DFT results

When tetragonal SnNbBa2O6 (P4/mmm, #123) (under biaxial strain of +1.5% in the (001) plane, other dimensions fixed) is calculated with revPBE, the theoretical band gap is 0.00 eV.